Simulation summary

Task: estimate the r²SCAN + transition-state theory result for vacant O site in low-density amorphous InGaZnO$_{4}$ (mass density 5.53 g/cm³) (independent structural model 7 with 168 atoms) (remark: a learned potential made the glass; not checked against measurements).
Answer: log10 of the defect's diffusivity in cm²/s (charge +2, at 100 °C) -23.1, log10 of the defect's diffusivity in cm²/s (charge +2, at 200 °C) -18.5, log10 of the defect's diffusivity in cm²/s (charge +2, at 300 °C) -15.5 and log10 of the defect's diffusivity in cm²/s (charge +2, at 400 °C) -13.4